Calculated properties

| Compound | Symmetry | Case | Method | Remark | Result | measured |
|---|---|---|---|---|---|---|
| ZrTiGeSi₃ | C2 | - | DFT (PBEsol) | - | electronic density of states near the Fermi level (within about 0.2 eV) 0.353 states/eV per atom | - |
| hafnia | Pca2₁ | neutral vacant hafnium site, supercell size: 24 atoms | DFT (r2SCAN) | - | computed widest band gap in the vicinity of the Fermi level 3.577 eV; computed energy gap between occupied and unoccupied states 0.149 eV | undoped HfO2 (phase not stated): band gap = 5.6 eV |
| AlBN₂ | Pmc2₁ | silicon substituting for boron, on 1 of 16 sublattice sites | DFT (PBEsol) | - | substitution energy E_sub 1.55 eV | - |
| CoNi₂Si₆ | Immm | (001) slab, d_slab = 22.7 Å | DFT (PBE) | - | vacuum work function 4.80 eV | - |
| PtPdGe2 | Pmn21 | (100) surface, 9.1 Å film | PW91 | - | vacuum work function 4.75 eV | - |
| LaGaO3 | Imma | neutral Ga-on-La antisite, 30-atom cell, from the pure elements | DFT (r2SCAN) | - | formation energy E_f 6.66 eV | - |
| Zr₂TiSe₆ | - | nanosheet | DFT (r2SCAN) | - | max. Γ phonon freq. (computed cell) 276.3 1/cm | - |
| Ni2ZnCu | Fm-3m | - | DFT (PBE) | doubtful | electronic density of states near the Fermi level (within about 0.2 eV) 0.278 states/eV per atom | - |
| rock-salt HfC | Fm-3m | (001) surface, 11.5 Å film | rev-vdW-DF2 | - | electronic density of states near the Fermi level (within about 0.2 eV) 0.148 states/eV per atom | - |
| Si₄Ge₃Sn | P3m1 | lead substituting for tin, on 1 of 4 sublattice sites | WC | doubtful: it includes the strain energy of another functional's geometry | substitution energy E_sub 0.78 eV | - |
| TeSe₅ | P1 | neutral vacant selenium site (site 2 of 5), supercell size: 30 atoms | DFT (PBEsol) | doubtful | computed energy gap between occupied and unoccupied states 0.000 eV | - |
| HfZr₃CN₃ | Pmmm | neutral hafnium antisite on the zirconium site (site 1 of 2), supercell size: 32 atoms | DFT (r2SCAN) | - | electronic density of states near the Fermi level (within about 0.4 eV) 0.280 states/eV per atom | - |
| Na₂Au | I4/mcm | (101) slab, d_slab = 10.9 Å | DFT-LDA | - | mean nearest-neighbour (NN) spacing 2.833 Å; film thickness measured between the outermost atomic centers 9.593 Å; shortest interatomic distance d_min 2.696 Å | - |
| Ga₃AsP₂O₁₂ | C2 | - | DFT (r2SCAN) | - | formation energy referenced to the P3121 phases of GaPO₄ and GaAsO₄ 1.132 meV atom⁻¹ | - |
| CdHg₅Zn₂S₄Se₄ | Amm2 | - | DFT (r2SCAN) | - | ρ_calc 6.774 g cm⁻³; mean nearest-neighbour (NN) spacing 2.492 Å; a-axis length 8.409 Å; length of lattice vector b 8.292 Å; unit-cell parameter c 11.88 Å; Cd–neighbour distance averaged over the 4 closest atoms 2.594 Å | - |
| PAsO₄ | Pnma | nanosheet, 3-layer | PBE+D3(BJ) | - | ionization potential (IP) 8.69 eV | - |
| gallium(II) telluride | - | nanosheet | DFT (PBEsol) | - | E_vac − E_CBM 3.82 eV | - |
| antifluorite Li2S | Fm-3m | neutral H interstitial, 48-atom cell, S-rich | SevenNet-0 (machine-learned potential) | - | formation energy E_f 1.39 eV | - |
| niobium diselenide | - | nanosheet, biaxially strained in-plane by -0.75% | DFT (PBE) | - | vacuum work function 5.42 eV | - |
| IrCo₂Ni | Pmmm | (110) slab, d_slab = 6.3 Å | CHGNet 0.3.0 (machine-learned potential) | not the ground state | surface formation energy 1.51 J/m^2 | - |
| Mg3S2Se | P3m1 | P substituting for S (site 2 of 2), 1 in 8 | DFT (PBEsol) | - | total spin moment ms of the cell 0.997 μ_B; largest local spin magnetic moment μ_spin 0.290 μ_B | - |
| AlHf₂VO₈ | I4̄ | neutral vacant oxygen site (next to 1 V), supercell size: 24 atoms | DFT (PBE) | - | largest displacement of a host atom 0.346 Å | - |
| CdZn₄S₄Se | R3m | (112̄0) slab, d_slab = 7.9 Å | Stillinger-Weber (force field) | - | surface formation energy 1.03 J/m^2 | - |
| MoSi₄C₅ | P3m1 | - | DFT (r2SCAN) | doubtful: the average over energy may be far from the value at the Fermi level itself, and can even change the other way | electronic density of states near the Fermi level (within about 0.4 eV) 0.217 states/eV per atom | - |